Simulation summary

intermetallic PuZn₂ (space group No. 227) | HSE12 | calculated band gap E_g 0.00 eV
C₆H₈Br₄Hg₂N₂ (space group No. 2) | HSE06+D3(BJ) | calculated band gap E_g 3.80 eV
C₁₁H₂₀N₂O₃ (space group No. 1), at 4 GPa | SCAN0 | calculated band gap E_g 7.44 eV
intermetallic FeRu₃Al₁₂ (space group No. 38) | DFT (PBEsol) | calculated band gap E_g 0.00 eV
scandium nickel manganese germanide Sc₂Ni₃MnGe₄ (space group No. 115), on the lattice of Y2Ni3MnGe4 | MS-PBEl | calculated band gap E_g 0.00 eV
Hg₃ZnS₂Se₂ (space group No. 156), +1% uniaxial strain along [1-100] | r2SCAN meta-GGA | calculated band gap E_g 0.00 eV
hafnium aluminum fluoride HfAl₂F₈ (space group No. 12), +2% biaxial strain in the (010) plane, other dimensions held | evGW@r²SCAN | calculated band gap E_g 7.62 eV
barium aluminum copper sulfide BaAlCuS₃ (space group No. 63) | HSE06 hybrid DFT | calculated band gap E_g 1.74 eV
intermetallic IrNi₆Cu (space group No. 123) | HSE06 hybrid DFT | calculated band gap E_g 0.00 eV
Cs3Au2I (space group C2/m), C2/m order | HSE06 hybrid DFT | calculated band gap E_g 3.44 eV
SnGePb₄ (space group No. 8), at 4 GPa | r²SCAN+D3(BJ) | calculated band gap E_g 0.00 eV
intermetallic CaCu (space group No. 194) | HSEsol | calculated band gap E_g 0.00 eV
magnesium mercury telluride Mg₄HgTe₅ (space group No. 166), at 2 GPa | r2SCAN meta-GGA | calculated band gap E_g 0.00 eV
Sr2OTe (space group P4/nmm), at 4 GPa | evGW0@r²SCAN | calculated band gap E_g 3.24 eV
radium strontium palladium oxide RaSr₂PdO₅ (space group No. 71) | v2-sregTM | calculated band gap E_g 0.00 eV
PbGe₂Cl₆ (space group No. 12), -2% uniaxial strain along [100] | rev-vdW-DF2 | calculated band gap E_g 2.76 eV